SnSi5 in C2/m, (100) in-plane biaxial strain of -1.5%
functional: PET-MAD-S 1.6 (machine-learned potential)
volume per atom: 22 Å³/atom

TlSbPBr in R3m, (0001) in-plane biaxial strain of +1.6%
functional: PET-OMAD-S (machine-learned potential)
volume per atom: 28 Å³/atom